| compound | space group | case | method | remark | result |
|---|---|---|---|---|---|
| chalcopyrite CuInS2 | I-42d | (102) slab | r²SCAN | - | surface energy 0.57 J/m² |
| S1 Sc1 Se1 | P-1 | - | HSE | - | computed least direct gap 1.84 eV; computed band gap with spin-orbit coupling 1.76 eV |
| Co1 Ni2 Sc8 | C2/m | - | r²SCAN+rVV10 | the magnetic order is undecided | net moment 0.01 μB per atom |
| As12 Ge8 P4 W1 Zn7 | P1 | - | r²SCAN | - | shear modulus 43 GPa; Young's modulus 108 GPa |
| Rb2LiAsO4 | Cmc21 | interstitial H | the study of a defect (r²SCAN, against HSE06's band edges) | - | defect's formation energy in mid-gap, under the growth that favours it 1.16 eV |
| Ag1 C2 La1 O6 | C2/c | - | r²SCAN+rVV10 | - | energy of formation -1.96 eV per atom |
| Al2 Pd5 Si1 | Pbam | - | LDA | - | density 9.33 g/cm³; energy above competing phases 23 meV/atom; states at Fermi level 0.38 per eV per atom |
| Ir1 P1 Sr1 | P2_13 | (201) slab | r²SCAN | - | work function 3.50 eV |